* HfTaGaC [P-3m1], In substituting for Ga, 1 in 8: DFT-r2SCAN substitution energy 0.5 eV
* IrTiGe [P6<sub>3</sub>/mmc], titanium-site tantalum (Ta<sub>Ti</sub>), 1 in 12: PET-OMat-S (machine-learned potential) substitution energy 0.9 eV
* Ag<sub>3</sub>AsO<sub>4</sub> [R3c], oxygen-site hydrogen (H<sub>O</sub>) (1-fold site), 1 in 16: DFT-PBEsol substitution energy 2.3 eV
* rhombohedral Al<sub>4</sub>C<sub>3</sub>, carbon-site arsenic (As<sub>C</sub>) (5-fold site), 1 in 27: TM (remark: doubtful: it includes the strain energy of another functional's geometry) substitution energy 2.8 eV
* Ga<sub>2</sub>LaSr [P-1], gallium-site indium (In<sub>Ga</sub>) (8-fold site), 1 in 16: vdW-DF2 (remark: doubtful: it includes the strain energy of another functional's geometry) substitution energy 0.2 eV
* ordered In<sub>0.5</sub>Ga<sub>2.5</sub>NAs<sub>2</sub> [Pm], arsenic-site selenium (Se<sub>As</sub>) (site 3 of 4), 1 in 8: DFT-PBEsol substitution energy -0.4 eV
* Pd<sub>3</sub>YMg<sub>2</sub> [P4/mmm], yttrium-site lanthanum (La<sub>Y</sub>), 1 in 4: DFT-r2SCAN substitution energy 0.6 eV
* BiPdDy [F-43m], palladium-site silver (Ag<sub>Pd</sub>), 1 in 8: DFT-PBEsol (remark: doubtful: the cells may be in different spin or electronic states, so their differences needn't come from the stated change) substitution energy 0.4 eV
* PtRb<sub>2</sub>H<sub>6</sub> [Fm-3m], rubidium-site cesium (Cs<sub>Rb</sub>), 1 in 16: PET-OMat-S (machine-learned potential) substitution energy 0.0 eV
* ordered Sr<sub>0.25</sub>Ca<sub>0.75</sub>HfO<sub>3</sub> [Pm], calcium-site indium (In<sub>Ca</sub>) (site 2 of 3), 1 in 6: DFT-HSE06 substitution energy 5.4 eV
* CdSb2 [I4122], Si substituting for Sb, 1 in 16: DFT-r2SCAN substitution energy 1.4 eV
* monoclinic PbCdI4 [C2/m, monoclinic], In at the Cd position (In_Cd), 1 in 6: PET-OMat-S+D3(BJ) (machine-learned potential) substitution energy 0.5 eV